[hybrid DFT (HSE06)] near-interface V_N–F defect in the SiO2/GaN(1-100) stack, 0.5 Å from interface 1 on the GaN side (remark: one site in one model; the defect moves or rebonds away from this site; includes a wider rearrangement of the stack; not checked against measurements): F BE w.r.t. isolated atom (Fermi level at GaN VB maximum, positive = bound) = 2.34 eV, binding energy relative to an isolated F atom with the Fermi level at midgap of GaN (positive = bound) = 3.94 eV
[DFT (r2SCAN)] a Si dangling bond (backed by two O and one Si) with added F near the interface of SiO2 on Si(001) (model 2), 0.9 Å into the amorphous SiO2 from interface 1 (remark: one site in one model; a nearby site is lower; a lower state of another sort isn't counted; the site was built around H, so may be tight; a lower structure may be missing; not checked against measurements): binding energy with respect to atomic F (positive = exothermic binding), q = 0 → 0 = 6.56 eV
[DFT (r2SCAN)] V_O + F near the interface of a-La2O3 on a-SiO2, 3.1 Å from interface 1 on the amorphous La2O3 side (remark: one site in one model; a lower structure may be missing; not checked against measurements): binding energy of F relative to a free F atom (positive if bound), Fermi level at the VBM of amorphous La2O3 = 4.15 eV, binding energy of F relative to a free F atom (positive if bound), Fermi level at midgap of amorphous La2O3 = 6.01 eV
[HISS] O-site C with added F close to the a-SiO2/a-InGaZnO4 interface, 5.4 Å from interface 1 on the amorphous InGaZnO4 side (remark: one site in one model; includes a wider rearrangement of the stack; a lower state of another sort isn't counted; an unsure charge correction; not checked against measurements): binding energy of F relative to a free F atom (positive if bound), Fermi level at the VBM of amorphous InGaZnO4 = 3.22 eV, binding energy of F relative to a free F atom (positive if bound), Fermi level at midgap of amorphous InGaZnO4 = 4.99 eV